interstitial O near the interface of amorphous Al2O3 on amorphous InGaZn4O7, 2.3 Å into the amorphous Al2O3 from interface 2, bonded to 3 Al at charge 0, bonded to 3 Al at charge -2, Fermi level at the VBM of amorphous InGaZn4O7, against O2 molecules
functional: r²SCAN
remark: one site in one model; the defect moves or rebonds away from this site; not checked against measurements
formation energy of the defect with charge q = 0: 0.52 eV

N(CH3)2 adsorbed on Hf/N-terminated HfN(100)
functional: r2SCAN+rVV10//rev-vdW-DF2
remark: the same calculation in rev-vdW-DF2 missed its lab check; the program warned about an electronic state
formation energy relative to CH4(g), NH3(g) and H2(g): 0.60 eV